- Ru5NbZr4 in P4/mmm, no. 123: r2SCAN meta-GGA n(Zr 4d) per atom summed over filled states 2.9, barycentre of the filled part of the Zr 4d band referenced to the Fermi energy -3.13 eV, n(Nb 4d) per atom summed over filled states 4.0, barycentre of the filled part of the Nb 4d band referenced to the Fermi energy -3.45 eV, n(Ru 4d) per atom summed over filled states 7.4, barycentre of the filled part of the Ru 4d band referenced to the Fermi energy -3.07 eV
- Rh2Rb5O6 in C2/c, no. 15: r2SCAN meta-GGA n(Rb 4p) per atom summed over filled states 5.9, occupied Rb 4p band center relative to the valence band maximum -11.10 eV, n(Rh 4d) per atom summed over filled states 7.1, occupied Rh 4d band center relative to the valence band maximum -3.21 eV, n(O 2p) per atom summed over filled states 5.0, occupied O 2p band center relative to the valence band maximum -2.92 eV
- Bi2AuPr in P4/nmm, no. 129: r2SCAN+rVV10 n(Pr 5d) per atom summed over filled states 2.3, barycentre of the filled part of the Pr 5d band referenced to the Fermi energy -2.57 eV, n(Au 5d) per atom summed over filled states 9.7, barycentre of the filled part of the Au 5d band referenced to the Fermi energy -4.73 eV, n(Bi 6s) per atom summed over filled states 1.8, barycentre of the filled part of the Bi 6s band referenced to the Fermi energy -11.11 eV
- Al5Zn3Ca2 in Ibam, no. 72: r2SCAN meta-GGA n(Zn 3d) per atom summed over filled states 9.9, barycentre of the filled part of the Zn 3d band referenced to the Fermi energy -7.60 eV, n(Al 3p) per atom summed over filled states 2.9, barycentre of the filled part of the Al 3p band referenced to the Fermi energy -2.84 eV
- La2CoC4 in Ibam: r2SCAN meta-GGA n(C 2p) per atom summed over filled states 3.1, barycentre of the filled part of the C 2p band referenced to the Fermi energy -4.60 eV
- VMgCuO4 in Cmcm, no. 63: r2SCAN meta-GGA n(Cu 3d) per atom summed over filled states 9.7, occupied Cu 3d band center relative to the valence band maximum -0.93 eV, n(V 3d) per atom summed over filled states 3.0, occupied V 3d band center relative to the valence band maximum -5.29 eV, n(O 2p) per atom summed over filled states 5.0, occupied O 2p band center relative to the valence band maximum -4.72 eV
- Nb3Ir4Ga in P4/mmm: r2SCAN meta-GGA n(Nb 4d) per atom summed over filled states 4.1, barycentre of the filled part of the Nb 4d band referenced to the Fermi energy -2.75 eV, n(Ir 5d) per atom summed over filled states 7.9, barycentre of the filled part of the Ir 5d band referenced to the Fermi energy -3.22 eV, n(Ga 4s) per atom summed over filled states 1.0, barycentre of the filled part of the Ga 4s band referenced to the Fermi energy -8.14 eV
- Ir8Co in I4/mmm, no. 139: r2SCAN meta-GGA n(Co 3d) per atom summed over filled states 7.7, barycentre of the filled part of the Co 3d band referenced to the Fermi energy -2.59 eV, n(Ir 5d) per atom summed over filled states 7.8, barycentre of the filled part of the Ir 5d band referenced to the Fermi energy -3.95 eV
- Pu7PBr12 in R-3: r2SCAN+U n(Pu 6d) per atom summed over filled states 1.6, n(Pu 5f) per atom summed over filled states 5.6, barycentre of the filled part of the Pu 5f band referenced to the Fermi energy -1.18 eV, n(P 3p) per atom summed over filled states 3.6, barycentre of the filled part of the P 3p band referenced to the Fermi energy -3.03 eV, n(Br 4p) per atom summed over filled states 5.2
- Nb4InC2P in P-6m2: r2SCAN meta-GGA n(Nb 4d) per atom summed over filled states 4.1, barycentre of the filled part of the Nb 4d band referenced to the Fermi energy -3.51 eV, n(In 5s) per atom summed over filled states 1.1, barycentre of the filled part of the In 5s band referenced to the Fermi energy -5.96 eV, n(In 5p) per atom summed over filled states 2.1, barycentre of the filled part of the In 5p band referenced to the Fermi energy -3.19 eV
- Sr2Ag3AuSn4 in P-4m2: r2SCAN meta-GGA n(Sn 5p) per atom summed over filled states 3.2, barycentre of the filled part of the Sn 5p band referenced to the Fermi energy -2.59 eV
- AlNi12Zr3 in P4/mmm, no. 123: r2SCAN meta-GGA n(Zr 4d) per atom summed over filled states 3.3, barycentre of the filled part of the Zr 4d band referenced to the Fermi energy -3.20 eV, n(Ni 3d) per atom summed over filled states 8.9, barycentre of the filled part of the Ni 3d band referenced to the Fermi energy -2.03 eV, n(Al 3p) per atom summed over filled states 2.5, barycentre of the filled part of the Al 3p band referenced to the Fermi energy -4.20 eV
- PaY3Cs4S8 in R-3m, no. 166: r2SCAN+rVV10 n(Cs 5p) per atom summed over filled states 5.9, barycentre of the filled part of the Cs 5p band referenced to the Fermi energy -10.62 eV, n(Y 4d) per atom summed over filled states 1.8, n(Pa 6d) per atom summed over filled states 2.5, n(Pa 5f) per atom summed over filled states 1.8, barycentre of the filled part of the Pa 5f band referenced to the Fermi energy -1.80 eV
- C8H6Cl2O2 in P-1, no. 2: r2SCAN+rVV10 n(Cl 3p) per atom summed over filled states 5.0, occupied Cl 3p band center relative to the valence band maximum -2.84 eV
- La6Ge2BiTe3 in C2/m: r2SCAN+rVV10 n(La 5d) per atom summed over filled states 2.0, n(La 4f) per atom summed over filled states 0.2, barycentre of the filled part of the La 4f band referenced to the Fermi energy -1.78 eV, n(Ge 4s) per atom summed over filled states 1.4, barycentre of the filled part of the Ge 4s band referenced to the Fermi energy -7.54 eV, n(Ge 4p) per atom summed over filled states 3.1
- Ag5SiTe6 in C2/m, no. 12: r2SCAN+rVV10 n(Ag 4d) per atom summed over filled states 9.8, barycentre of the filled part of the Ag 4d band referenced to the Fermi energy -4.56 eV, n(Si 3p) per atom summed over filled states 2.5, n(Te 5s) per atom summed over filled states 1.8, barycentre of the filled part of the Te 5s band referenced to the Fermi energy -11.43 eV, n(Te 5p) per atom summed over filled states 4.5
- Ga4NiLu in Cmcm, no. 63: r2SCAN meta-GGA n(Ga 4s) per atom summed over filled states 1.0, barycentre of the filled part of the Ga 4s band referenced to the Fermi energy -6.79 eV, n(Ga 4p) per atom summed over filled states 2.1, barycentre of the filled part of the Ga 4p band referenced to the Fermi energy -4.00 eV
- MgBiCsTe3 in P21/m, no. 11: r2SCAN+rVV10 n(Cs 5p) per atom summed over filled states 6.0, occupied Cs 5p band center relative to the valence band maximum -8.29 eV, n(Bi 6s) per atom summed over filled states 2.0, occupied Bi 6s band center relative to the valence band maximum -10.20 eV, n(Bi 6p) per atom summed over filled states 2.5, n(Te 5s) per atom summed over filled states 1.9
- Co4Cu3LaO12 in Im-3, no. 204: r2SCAN+U n(Co 3d) per atom summed over filled states 7.1, occupied Co 3d band center relative to the valence band maximum -2.78 eV, n(O 2p) per atom summed over filled states 4.9, occupied O 2p band center relative to the valence band maximum -3.23 eV
- RhLaGeF in P4/nmm, no. 129: r2SCAN meta-GGA n(La 5d) per atom summed over filled states 1.6, barycentre of the filled part of the La 5d band referenced to the Fermi energy -3.94 eV, n(La 4f) per atom summed over filled states 0.2, barycentre of the filled part of the La 4f band referenced to the Fermi energy -2.88 eV, n(Rh 4d) per atom summed over filled states 8.3, barycentre of the filled part of the Rh 4d band referenced to the Fermi energy -3.06 eV
- SrB2Br8 in C2/c, no. 15: r2SCAN+rVV10 n(B 2p) per atom summed over filled states 2.2, n(Br 4p) per atom summed over filled states 5.3, occupied Br 4p band center relative to the valence band maximum -1.84 eV
- Ti5Pt4Au in P4/mmm: r2SCAN meta-GGA n(Ti 3d) per atom summed over filled states 2.9, barycentre of the filled part of the Ti 3d band referenced to the Fermi energy -2.08 eV, n(Pt 5d) per atom summed over filled states 8.9, barycentre of the filled part of the Pt 5d band referenced to the Fermi energy -4.21 eV, n(Au 5d) per atom summed over filled states 9.6, barycentre of the filled part of the Au 5d band referenced to the Fermi energy -5.30 eV
- PdNiLa2Sb2 in P-6m2, no. 187: r2SCAN meta-GGA n(La 5d) per atom summed over filled states 2.0, barycentre of the filled part of the La 5d band referenced to the Fermi energy -2.76 eV, n(La 4f) per atom summed over filled states 0.2, barycentre of the filled part of the La 4f band referenced to the Fermi energy -1.87 eV, n(Ni 3d) per atom summed over filled states 9.0, barycentre of the filled part of the Ni 3d band referenced to the Fermi energy -1.57 eV
- VPtTe2 in P21/c, no. 14: r2SCAN+rVV10 n(Pt 5d) per atom summed over filled states 9.0, barycentre of the filled part of the Pt 5d band referenced to the Fermi energy -3.94 eV, n(V 3d) per atom summed over filled states 3.9, barycentre of the filled part of the V 3d band referenced to the Fermi energy -1.81 eV, n(Te 5s) per atom summed over filled states 1.9, barycentre of the filled part of the Te 5s band referenced to the Fermi energy -11.66 eV